First-principles data

Formula	System	Functional	Remark	Result
a-InGaZnO4 model prepared by cooling at 270 K/ps	In atom (with a share of the trapped electrons; neighbours O at 1.99, 2.20 and 2.21 Å; nearest metal Zn at 2.53 Å; 4.02 Å from the defect) at interstitial H (charge -1; as a hydroxyl; nearest metals Zn at 2.1 Å, Ga at 2.3 Å, Ga at 2.5 Å, In at 2.9 Å and In at 3.2 Å)	HSE06 on r2SCAN geometries	such values missed their lab check, which had only other elements; a learned potential made the glass; metals trap two of the electrons, and in HSE06 such forms are almost never as stable as charge +1; includes a lasting rearrangement of the glass; the sign means little, as η is near 1	¹¹⁵In NMR quadrupolar coupling parameter C_Q -387 MHz; EFG asymmetry parameter η 0.99
a-In-Ga-O (cation ratio In:Ga = 3:1)	In atom (bonded to 6 O at 2.13 to 2.32 Å), quenched sample no. 4, free of defects	r2SCAN	such values missed their lab check, which had only other elements; a learned potential made the glass; the sign means little, as η is near 1	¹¹⁵In NMR quadrupolar coupling parameter C_Q 166 MHz; EFG asymmetry parameter η 0.98
amorphous In-Zn oxide (In:Zn = 1:1)	In atom (bonded to 6 O; 3.12 Å from the defect) at interstitial H (charge -1; as H on metal; nearest metals Zn at 1.7 Å, Zn at 1.8 Å, In at 2.8 Å, Zn at 2.9 Å and Zn at 3.1 Å)	r2SCAN	such values missed their lab check, which had only other elements; a learned potential made the glass; usually not the lowest form at this charge	¹¹⁵In NMR quadrupolar coupling parameter C_Q 226 MHz; EFG asymmetry parameter η 0.76
amorphous InGaZnO_x (In/Ga/Zn molar ratio 5/1/6)	In atom (bonded to 6 O; 3.47 Å from the defect) at an O vacancy (charge +2; the missing O was bonded to 1 In and 3 Zn; nearest metals Zn at 1.8 Å, Zn at 2.4 Å, Zn at 2.5 Å, Zn at 2.9 Å and In at 3.2 Å)	r2SCAN	such values missed their lab check, which had only other elements; a learned potential made the glass	¹¹⁵In NMR quadrupolar coupling parameter C_Q 159 MHz; EFG asymmetry parameter η 0.58
amorphous InGaZnO_x (In/Ga/Zn molar ratio 4/1/1)	In atom (bonded to 5 O; 3.78 Å from the defect) at an O vacancy holding one H (charge +1; as H on metal; the missing O was bonded to 3 In and 1 Ga; nearest metals In at 2.2 Å, In at 2.3 Å, Zn at 2.8 Å, In at 2.8 Å and Ga at 3.3 Å)	HSE06 on r2SCAN geometries	such values missed their lab check, which had only other elements; a learned potential made the glass	¹¹⁵In NMR quadrupolar coupling parameter C_Q -165 MHz
amorphous InGaZnO_x (In/Ga/Zn molar ratio 3/1/1)	In atom (bonded to 6 O at 2.07 to 2.51 Å), quenched sample no. 1, free of defects	r2SCAN	such values missed their lab check, which had only other elements; a learned potential made the glass	¹¹⁵In NMR quadrupolar coupling parameter C_Q -301 MHz; EFG asymmetry parameter η 0.25